DFT results

PET-OMat-S (machine-learned potential) predicts that YRu2AsP (space group I4mm) (remark: without LO-TO splitting) has a highest optical phonon frequency at Γ of 372 cm-1.

In the lab, MoO3 (Pnma) shows a refractive index of 2.3. TASK predicts that MoO3 (space group P-421m) has a strong-absorption edge at α = 10 × 10⁴ cm⁻¹ of 3.125 eV, an optical reflectivity at a wavelength of 589 nm of 19.34 %, a refractive index at 589 nm of 2.570, a 589 nm extinction coefficient of 0.006, a refractive index at 193 nm of 1.356 and a 193 nm extinction coefficient of 0.995.